* BaSb (P-6m2): DFT (r2SCAN) volume per atom 43.7 Å^3/atom
* Cd<sub>2</sub>CuGaSe<sub>4</sub> (I-4), -3.6% biaxial strain in the (110) plane, other dimensions held: DD-r2SCANH calculated direct gap E<sub>g</sub>,dir 1.466 eV
* Ge<sub>3</sub>Nb<sub>4</sub>SiZr<sub>4</sub> (I4mm): TM (remark: doubtful: it includes the strain energy of another functional's geometry) formation energy -0.82 eV atom⁻¹
* cubic Mn<sub>2</sub>RuSn (F-43m): HISS volume per atom 16.1 Å^3/atom
* CrB-type BW, +1% uniaxial strain along [001], other dimensions held: DFT-PBEsol (remark: without LO-TO splitting) highest optical phonon frequency at Γ 649 cm^-1
* Y2Sc2InN5 (R3m): r2SCAN+D3(BJ) calculated VBM–CBM gap 0.96 eV
* As<sub>3</sub>AuTi<sub>2</sub> (P-4m2): hybrid DFT (HSE06) lowest zone-center optical phonon frequency (negative if imaginary) 62.67 cm^-1
* Ir<sub>5</sub>Mo (P2/m): DFT (r2SCAN) unit-cell edge length a 3.858 Å, b 3.874 Å, lattice parameter c 6.083 Å, density 20.36 g/cm3, nearest-neighbor distance averaged over all atoms 2.688 Å, avg. distance from Mo to its 12 NNs 2.710 Å
* AlCaGaZn<sub>2</sub> (I-4m2): PET-OMAD-S (machine-learned potential) formation energy -0.33 eV atom⁻¹
* AlAu (P2<sub>1</sub>3): SevenNet-l3i5 (machine-learned potential) volume per atom 16.8 Å^3/atom
* Al<sub>2</sub>Cu<sub>4</sub>HfSr (P-6m2): SOGGA11 volume per atom 19.5 Å^3/atom
* BaO<sub>8</sub>Se<sub>2</sub>Sr (R-3): MACE-MPA-0+D3(BJ) (machine-learned potential) volume per atom 15.9 Å^3/atom